compound	case	theory	remark	¹⁷O quadrupole coupling constant (C_Q) [MHz]	quadrupolar asymmetry parameter ηQ
a-InGaZnO₄ (low density, 5.24 g/cc)	O atom (bonded to 2 Ga and 1 Zn; 2.91 Å from the defect) at an O vacancy (charge 0; the missing O was bonded to 2 Ga and 1 Zn; nearest metals Ga at 1.5 Å, Ga at 1.6 Å, Zn at 1.9 Å, Zn at 3.1 Å and Ga at 3.7 Å)	DFT-r2SCAN	such values missed their lab check; a learned potential made the glass	5.46	0.52